Computed values

* gaseous As(NMe2)3, name: tris(dimethylamino)arsine: binary-encounter-Bethe (BEB) theory on G0W0 levels//ωB97X-D3(BJ) (remark: not checked against measurements) ionization rate constant K$_{iz}$ for Maxwellian electrons at T$_e$ = 2 eV 1.2e-15 m³/s, ionization rate constant K$_{iz}$ for Maxwellian electrons at T$_e$ = 3 eV 8e-15 m³/s, ionization rate constant K$_{iz}$ for Maxwellian electrons at T$_e$ = 5 eV 4.5e-14 m³/s, ionization rate constant K$_{iz}$ for Maxwellian electrons at T$_e$ = 10 eV 2.2e-13 m³/s
* gaseous ICl3, name: iodine trichloride: binary-encounter-Bethe (BEB) theory on G0W0 levels//ωB97X-D3(BJ) (remark: not checked against measurements) ionization rate constant K$_{iz}$ for Maxwellian electrons at T$_e$ = 2 eV 3.8e-16 m³/s, ionization rate constant K$_{iz}$ for Maxwellian electrons at T$_e$ = 3 eV 3.4e-15 m³/s, ionization rate constant K$_{iz}$ for Maxwellian electrons at T$_e$ = 5 eV 2.3e-14 m³/s, ionization rate constant K$_{iz}$ for Maxwellian electrons at T$_e$ = 10 eV 1.2e-13 m³/s
* gaseous GaBr3(C2H4), name: tribromo(ethylene)gallium: binary-encounter-Bethe (BEB) theory on G0W0 levels//ωB97X-D3(BJ) (remark: not checked against measurements) ionization rate constant K$_{iz}$ for Maxwellian electrons at T$_e$ = 2 eV 6.3e-16 m³/s, ionization rate constant K$_{iz}$ for Maxwellian electrons at T$_e$ = 3 eV 5.3e-15 m³/s, ionization rate constant K$_{iz}$ for Maxwellian electrons at T$_e$ = 5 eV 3.3e-14 m³/s, ionization rate constant K$_{iz}$ for Maxwellian electrons at T$_e$ = 10 eV 1.6e-13 m³/s
* gaseous ZnCl(OH), name: chloro(hydroxo)zinc: binary-encounter-Bethe (BEB) theory on G0W0 levels//ωB97X-D3(BJ) (remark: not checked against measurements) ionization rate constant K$_{iz}$ for Maxwellian electrons at T$_e$ = 2 eV 1.2e-16 m³/s, ionization rate constant K$_{iz}$ for Maxwellian electrons at T$_e$ = 3 eV 1.2e-15 m³/s, ionization rate constant K$_{iz}$ for Maxwellian electrons at T$_e$ = 5 eV 9e-15 m³/s, ionization rate constant K$_{iz}$ for Maxwellian electrons at T$_e$ = 10 eV 5.1e-14 m³/s
* gaseous RuMe3, name: trimethylruthenium: binary-encounter-Bethe (BEB) theory on G0W0 levels//ωB97X-D3(BJ) (remark: not checked against measurements) ionization rate constant K$_{iz}$ for Maxwellian electrons at T$_e$ = 2 eV 1e-15 m³/s, ionization rate constant K$_{iz}$ for Maxwellian electrons at T$_e$ = 3 eV 6.3e-15 m³/s, ionization rate constant K$_{iz}$ for Maxwellian electrons at T$_e$ = 5 eV 3.3e-14 m³/s, ionization rate constant K$_{iz}$ for Maxwellian electrons at T$_e$ = 10 eV 1.5e-13 m³/s
* gaseous SiH3(vinyl), name: vinylsilane: binary-encounter-Bethe (BEB) theory on G0W0 levels//ωB97X-D3(BJ) (remark: not checked against measurements) ionization rate constant K$_{iz}$ for Maxwellian electrons at T$_e$ = 2 eV 2e-16 m³/s, ionization rate constant K$_{iz}$ for Maxwellian electrons at T$_e$ = 3 eV 1.8e-15 m³/s, ionization rate constant K$_{iz}$ for Maxwellian electrons at T$_e$ = 5 eV 1.3e-14 m³/s, ionization rate constant K$_{iz}$ for Maxwellian electrons at T$_e$ = 10 eV 7e-14 m³/s
* gaseous MoF5(SH), name: pentafluoro(sulfanyl)molybdenum: binary-encounter-Bethe (BEB) theory on G0W0 levels//ωB97X-D3(BJ) (remark: not checked against measurements) ionization rate constant K$_{iz}$ for Maxwellian electrons at T$_e$ = 2 eV 1e-16 m³/s, ionization rate constant K$_{iz}$ for Maxwellian electrons at T$_e$ = 3 eV 1.2e-15 m³/s, ionization rate constant K$_{iz}$ for Maxwellian electrons at T$_e$ = 5 eV 1e-14 m³/s, ionization rate constant K$_{iz}$ for Maxwellian electrons at T$_e$ = 10 eV 6.8e-14 m³/s
* gaseous SiF2I, name: difluoroiodosilyl radical: binary-encounter-Bethe (BEB) theory on G0W0 levels//ωB97X-D3(BJ) (remark: not checked against measurements) ionization rate constant K$_{iz}$ for Maxwellian electrons at T$_e$ = 2 eV 3e-16 m³/s, ionization rate constant K$_{iz}$ for Maxwellian electrons at T$_e$ = 3 eV 2.4e-15 m³/s, ionization rate constant K$_{iz}$ for Maxwellian electrons at T$_e$ = 5 eV 1.5e-14 m³/s, ionization rate constant K$_{iz}$ for Maxwellian electrons at T$_e$ = 10 eV 7.2e-14 m³/s
* gaseous MoClI, name: chloroiodomolybdenum: binary-encounter-Bethe (BEB) theory on G0W0 levels//ωB97X-D3(BJ) (remark: not checked against measurements) ionization rate constant K$_{iz}$ for Maxwellian electrons at T$_e$ = 2 eV 7.9e-16 m³/s, ionization rate constant K$_{iz}$ for Maxwellian electrons at T$_e$ = 3 eV 5.5e-15 m³/s, ionization rate constant K$_{iz}$ for Maxwellian electrons at T$_e$ = 5 eV 3e-14 m³/s, ionization rate constant K$_{iz}$ for Maxwellian electrons at T$_e$ = 10 eV 1.3e-13 m³/s
* gaseous GaBr3(PMe3), name: tribromo(trimethylphosphine)gallium: binary-encounter-Bethe (BEB) theory on G0W0 levels//ωB97X-D3(BJ) (remark: not checked against measurements) ionization rate constant K$_{iz}$ for Maxwellian electrons at T$_e$ = 2 eV 1e-15 m³/s, ionization rate constant K$_{iz}$ for Maxwellian electrons at T$_e$ = 3 eV 7.9e-15 m³/s, ionization rate constant K$_{iz}$ for Maxwellian electrons at T$_e$ = 5 eV 4.8e-14 m³/s, ionization rate constant K$_{iz}$ for Maxwellian electrons at T$_e$ = 10 eV 2.3e-13 m³/s
* gaseous Ni(dmap), name: (1-dimethylamino-2-propoxo)nickel: binary-encounter-Bethe (BEB) theory on Hartree-Fock orbitals with an ωB97M-V threshold (remark: not checked against measurements; Hartree-Fock's electronic state differs from DFT's, so it's rougher) ionization rate constant K$_{iz}$ for Maxwellian electrons at T$_e$ = 2 eV 1.7e-15 m³/s, ionization rate constant K$_{iz}$ for Maxwellian electrons at T$_e$ = 3 eV 7.8e-15 m³/s, ionization rate constant K$_{iz}$ for Maxwellian electrons at T$_e$ = 5 eV 3.4e-14 m³/s, ionization rate constant K$_{iz}$ for Maxwellian electrons at T$_e$ = 10 eV 1.4e-13 m³/s
* gaseous V(NH2)3, name: triamidovanadium: binary-encounter-Bethe (BEB) theory on G0W0 levels//ωB97X-D3(BJ) (remark: not checked against measurements) ionization rate constant K$_{iz}$ for Maxwellian electrons at T$_e$ = 2 eV 6.6e-16 m³/s, ionization rate constant K$_{iz}$ for Maxwellian electrons at T$_e$ = 3 eV 4.3e-15 m³/s, ionization rate constant K$_{iz}$ for Maxwellian electrons at T$_e$ = 5 eV 2.3e-14 m³/s, ionization rate constant K$_{iz}$ for Maxwellian electrons at T$_e$ = 10 eV 1e-13 m³/s